First-principles data

At the transition-state theory on rev-vdW-DF2//r2SCAN+rVV10 level, the reaction AlMe3 → C3H8Al* + H* (by C-H scission, with the H going to the surface's N; AlMe3 = trimethylaluminium) on clean (100) surface of TiN (1.16 nm² cell, gas at 10 Pa) (remark: this method missed its lab check on sticking probabilities; the product can fall back, so it assumes a further step that takes 1 s; the product is barely a minimum; with estimated vibrations) shows a log₁₀ of the net reaction rate per surface site (s⁻¹) at 150 °C, side reactions ignored of -16.5, a log₁₀ of the net reaction rate per surface site (s⁻¹) at 250 °C, side reactions ignored of -13.5, a log₁₀ of the net reaction rate per surface site (s⁻¹) at 350 °C, side reactions ignored of -12.6 and a log₁₀ of the net reaction rate per surface site (s⁻¹) at 450 °C, side reactions ignored of -13.0.